DFT results

orthorhombic DyAsSe in Pnma by DFT (r2SCAN) -> mean phonon frequency (Dy) 108 cm-1, mean phonon frequency (As) 145 cm-1, mean phonon frequency (Se) 155 cm-1
monoclinic W₂InLiO₈ in C2/c by DFT (r2SCAN) -> mean phonon frequency (Li) 283 cm-1, mean phonon frequency (In) 168 cm-1, mean phonon frequency (W) 195 cm-1, mean phonon frequency (O) 478 cm-1
monoclinic AsSeS in P2₁ by r²SCAN+rVV10 -> mean phonon frequency (As) 160 cm-1, mean phonon frequency (Se) 134 cm-1, mean phonon frequency (S) 221 cm-1
orthorhombic YbBr₂ in Pbca by r²SCAN+rVV10 -> mean phonon frequency (Yb) 76 cm-1, mean phonon frequency (Br) 106 cm-1
orthorhombic MoGaMgO₄ in Imma by r²SCAN+U -> mean phonon frequency (Mg) 336 cm-1, mean phonon frequency (Ga) 247 cm-1, mean phonon frequency (Mo) 234 cm-1, mean phonon frequency (O) 473 cm-1
monoclinic K₂Cd(SeCN)₄·2H₂O in C2/c by r²SCAN+rVV10 -> mean phonon frequency (Se) 129 cm-1
monoclinic CuF₂ by DFT (r2SCAN) -> mean phonon frequency (Cu) 214 cm-1, mean phonon frequency (F) 299 cm-1
monoclinic Al₇BN₈ in Cm by DFT (r2SCAN) -> mean phonon frequency (Al) 446 cm-1, mean phonon frequency (B) 586 cm-1, mean phonon frequency (N) 632 cm-1
KV(SO4)2 in C2/m by r²SCAN+U -> mean phonon frequency (K) 106 cm-1, mean phonon frequency (V) 297 cm-1, mean phonon frequency (S) 684 cm-1, mean phonon frequency (O) 512 cm-1
Mg4P6N12S in I-43m by DFT (r2SCAN) -> mean phonon frequency (Mg) 306 cm-1, mean phonon frequency (P) 593 cm-1, mean phonon frequency (N) 673 cm-1, mean phonon frequency (S) 241 cm-1
tetragonal Bi₂RuNiZr₂ in I-42d by DFT (r2SCAN) -> mean phonon frequency (Zr) 166 cm-1, mean phonon frequency (Ni) 181 cm-1, mean phonon frequency (Ru) 175 cm-1, mean phonon frequency (Bi) 109 cm-1
cubic Ta₆Ca₄O₁₉ in I23 by DFT (r2SCAN) -> mean phonon frequency (Ca) 172 cm-1, mean phonon frequency (Ta) 165 cm-1, mean phonon frequency (O) 447 cm-1
Li3VO4 in Pnma by DFT (r2SCAN) -> mean phonon frequency (Li) 408 cm-1, mean phonon frequency (V) 419 cm-1, mean phonon frequency (O) 442 cm-1
CaY4S7 in Cm by DFT (r2SCAN) -> mean phonon frequency (Ca) 196 cm-1, mean phonon frequency (Y) 141 cm-1, mean phonon frequency (S) 226 cm-1
AgBiF4 in P4/mmm by DFT (r2SCAN) -> mean phonon frequency (Ag) 85 cm-1, mean phonon frequency (Bi) 101 cm-1, mean phonon frequency (F) 225 cm-1
rhombohedral Zn₇Nb₆ in R-3m by DFT (r2SCAN) -> mean phonon frequency (Nb) 168 cm-1, mean phonon frequency (Zn) 179 cm-1
CaC₂-III in C2/m by DFT (r2SCAN) -> mean phonon frequency (Ca) 188 cm-1, mean phonon frequency (C) 536 cm-1
cubic CuNaK₂F₆ in Fm-3m by DFT (r2SCAN) -> mean phonon frequency (K) 116 cm-1, mean phonon frequency (Na) 243 cm-1, mean phonon frequency (Cu) 293 cm-1, mean phonon frequency (F) 266 cm-1
tetragonal PdRb₂H₄ in P4₂/mnm by DFT (r2SCAN) -> mean phonon frequency (Rb) 67 cm-1, mean phonon frequency (Pd) 107 cm-1, mean phonon frequency (H) 996 cm-1
tetragonal Sc₂P₃N₇ in P-42₁m by DFT (r2SCAN) -> mean phonon frequency (Sc) 242 cm-1, mean phonon frequency (P) 585 cm-1, mean phonon frequency (N) 639 cm-1
Sc3GaO in Cmcm by DFT (r2SCAN) -> mean phonon frequency (Sc) 218 cm-1, mean phonon frequency (Ga) 147 cm-1, mean phonon frequency (O) 360 cm-1
monoclinic AgGeSbO₅ in C2/c by DFT (r2SCAN) -> mean phonon frequency (Ag) 92 cm-1, mean phonon frequency (Ge) 297 cm-1, mean phonon frequency (Sb) 239 cm-1, mean phonon frequency (O) 459 cm-1
cubic Laves phase Co₂Hf by DFT (r2SCAN) -> mean phonon frequency (Hf) 110 cm-1, mean phonon frequency (Co) 216 cm-1
rhombohedral IrRhMg₂O₆ in R3 by DFT (r2SCAN) -> mean phonon frequency 383 cm-1, Debye temperature of the mean phonon frequency 735 K, widest phonon gap 94 cm-1, zero point energy 71.3 meV/atom, isochoric specific heat at 298 K 0.421 J/(g K)